Simulation summary

Within r²SCAN+rVV10, monolayer NbOBr<sub>2</sub> (NbOI<sub>2</sub> type) (non-polar counterpart constrained to the polar unit cell, with +4% strain applied biaxially) (remark: not checked against measurements) is found to have an energy relative to the polar phase of 338.21 meV per 8-atom cell.